Computed values

## BiZrO4 (space group P-1)
DD-RSH-CAM with spin-orbit coupling results
computed band gap: 2.94 eV

## NdIrGeSi (space group Cmcm)
r2SCAN results
red-green coordinate a* minus yellow-blue coordinate b*: -9.4

## V₂GaN (space group P6₃/mmc)
r2SCAN results
cell volume per atom: 11.7 Å^3/atom

## Ag₂CdSiTe₄(102) surface (space group I4̄2m)
r2SCAN+rVV10 results
surface energy γ: 0.40 J/m²

## BaPd₃Ge (space group Imma)
r2SCAN with the coupling to phonons results
Sommerfeld constant from r2SCAN with any spin-orbit coupling correction included: 7.42 mJ/(mol K²)

## SiSe (space group C2/m)
r2SCAN results
cell volume per atom: 27.6 Å^3/atom

## LaBi₄Fe₅O₁₅ (space group P1)
r2SCAN+U results
G-modulus: 55 GPa
modulus of elasticity: 144 GPa

## La₂SeS₂ (space group P3̄m1)
r2SCAN+rVV10 results
highest principal lattice thermal conductivity (LTC) at room temperature from an r2SCAN phonon BTE calculation: 3.75 W/(m K)

## Ta₄Fe₄Si₇ (space group I4/mmm)
r2SCAN results
G-modulus: 132 GPa
modulus of elasticity: 326 GPa

## BaSn₃S₄ (space group Pm)
r2SCAN results
formation enthalpy: -0.96 eV atom⁻¹

## Cu2ZnSnTe2S2 (space group C2)
HSE06 results
cell volume per atom: 24.2 Å^3/atom

## double perovskite LiSr₂ReO₆ (space group I4/m)
r2SCAN results
clamped-ion permittivity ε_∞ computed with the r2SCAN functional: 4.39